Calculated properties

crystal; space group; theory; electronic contribution to the dielectric constant from r2SCAN
MgSbO2Cl; P21/m; r2SCAN; 4.07
Ca3GaN3; P63/m; r2SCAN; 5.83
Li2Mo3S4; P1, #1; r2SCAN; 10.26
Ag2GeMgS4; I-4, #82; r2SCAN; 5.75
BeSe2Zn; I-42d, #122; r2SCAN; 6.00
PbTiTeO6; P-31c; r2SCAN; 4.67
CCaN2; R-3m, #166; r2SCAN; 3.20
beta-O9P2Zr2; -; r2SCAN; 3.30